1. Th2As2Se [P-3m1]: DFT-r2SCAN heat of formation -1.47 eV per atom
2. CsLaTeSe [R3m]: HSEsol computed lowest direct band-gap energy E_dir 2.832 eV
3. Ti5Mo [Cmmm]: DFT-PBEsol (remark: without LO-TO splitting) top zone-centre optical mode 249 1/cm
4. Ca2ZnSnN [P4/mmm]: DFT-PBEsol (remark: without LO-TO splitting) top zone-centre optical mode 670 1/cm
5. CsAgPtF6 [P312]: DFT-PBEsol computed band gap 2.30 eV
6. wurtzite-kesterite silver zinc tin sulfide, +1.5% biaxial strain in the (001) plane, other dimensions held: DFT-HSE06 computed band gap 1.80 eV
7. chalcopyrite beryllium silicon nitride [I-42d]: PET-OMat-S+D3(BJ) (machine-learned potential) heat of formation -1.39 eV per atom
8. BaCaSnO4 [Cmcm]: SevenNet-0 (machine-learned potential) lowest optical-branch frequency at the BZ center (negative for an imaginary mode) -167.0 1/cm
9. CsClF6 [R-3]: r2SCAN+D3(BJ)-ATM (remark: without LO-TO splitting) top zone-centre optical mode 578 1/cm
10. Ti2AlSi [P4/mmm]: MACE-MPA-0 (machine-learned potential) lowest optical-branch frequency at the BZ center (negative for an imaginary mode) 204.4 1/cm
11. Mg4ZnO5 [R-3m], -0.8% biaxial strain in the (0001) plane: DFT-PBEsol (remark: without LO-TO splitting) top zone-centre optical mode 677 1/cm
12. SrTiPd2Al [I-4m2]: LAK mean atomic volume 21.4 A^3/atom
13. Ga4Al2AsP5 [Cm]: DFT-r2SCAN mean atomic volume 20.7 A^3/atom
14. CdGa2 [I41/amd]: vdW-DF-cx mean atomic volume 20.5 A^3/atom
15. CsZnGaF6 [P312]: DFT-PBEsol (remark: without LO-TO splitting) top zone-centre optical mode 500 1/cm
16. MgTaIr2 [P4/mmm]: DFT (LDA) heat of formation -0.54 eV per atom
17. HfZr3Au2 [P4mm]: DFT-PBEsol second-order elastic constant C33 168.1 GPa, second-order elastic constant C44 73.13 GPa, direction-averaged Drude plasma frequency 3.641 eV, bare in-plane plasma frequency ωp,ab 3.659 eV, c-axis Drude plasma frequency 3.604 eV, mean ρ0 × λ over crystal directions 19.74 10⁻¹⁶ Ω m²
18. CsVOBrCl3 [P1], +2% biaxial strain in the (100) plane, other dimensions held: DFT-r2SCAN (remark: doubtful) mean high-frequency relative permittivity 3.116, direction-averaged n(0) 1.765
19. MgCdZnO3 [P21/m]: DFT-r2SCAN orientationally averaged effective hole mass (harmonic average) 0.932 m_0
20. Rb5H4Cl [Immm]: DFT-PBEsol Debye characteristic temperature from elastic data 192.5 K
21. Al2In2PAs3 [C2/m], +3.6% biaxial strain in the (001) plane, other dimensions held: DFT-PBEsol computed band gap 0.00 eV
22. MgAgCl3 [P-31m]: DFT (LDA) heat of formation -1.44 eV per atom
23. Cd2Hg2SeTe3 [P3m1]: Stillinger-Weber (force field) (remark: without LO-TO splitting) top zone-centre optical mode 218 1/cm
24. Y2LuAlS6 [R3]: r2SCAN+D3(BJ) lowest optical-branch frequency at the BZ center (negative for an imaginary mode) 89.39 1/cm, mean high-frequency relative permittivity 6.035, direction-averaged n(0) 2.457, extraordinary minus ordinary refractive index -0.019
25. TaRuSb [F-43m]: PET-OMAD-S (machine-learned potential) mean atomic volume 19.1 A^3/atom
26. VWIrCu [Pmmm]: DFT (LDA) mean atomic volume 13.2 A^3/atom
27. Li4AgAu3S4 [C2/m]: DFT-HSE06 computed band gap 2.17 eV
28. La4Sc2O9 [P-3m1]: DFT-HSE06 computed band gap 4.57 eV
29. InAu2Sb [Pm]: DFT-PBEsol mean atomic volume 21.4 A^3/atom
30. ZrSn3SSe7 [P3m1]: optB88-vdW second-order elastic constant C33 29.55 GPa, second-order elastic constant C44 8.99 GPa, Poisson's ratio from the Hill-averaged bulk and shear moduli 0.256
31. Fe2Mn2Al [R-3m]: DFT-PBEsol magnetization M 0.78 μB/atom
32. Li2ZnScInSe4S [Cm]: DFT-PBEsol longitudinal acoustic velocity (polycrystalline average) 3.753 km s⁻¹, shear sound speed (polycrystalline) 1.819 km s⁻¹, Debye characteristic temperature from elastic data 210.2 K